YBr (yttrium bromide) (space group #164)
functional: vdW-DF-cx
lowest optical phonon frequency at Γ (imaginary shown as negative): 38.25 cm-1